Calculated properties

formula, case, method, remark, "eff. coordination no., cation layer 1 from the surface, avg. of both faces", "eff. coordination no., cation layer 2 from the surface, avg. of both faces", "eff. coordination no., cation layer 3 from the surface, avg. of both faces"
unsupported 6-cation-layer HfO2 (001) slab cleaved from the monoclinic P21/c phase, H2O coverage of 4 per 26 Å² on each side, r²SCAN+rVV10, not checked against measurements, 6.7, 6.7, 6.8